{"formula": "strontium rhodium arsenide SrRh5As2", "sg": "Immm", "xc": "r²SCAN", "share of the positive part of the expansion at 300 K that modes with a negative Grüneisen parameter cancel, by r2SCAN [%]": 0.00, "mean linear thermal expansion at 300 K in the full quasi-harmonic approximation by r2SCAN [10⁻⁶/K]": 12.9, "thermal stress on silicon for each kelvin (from the expansion by r2SCAN) [MPa/K]": 2.26}
{"formula": "Mo3S3Br", "sg": "R-3", "case": "(10-11) surface", "xc": "r²SCAN", "work function [eV]": 5.2}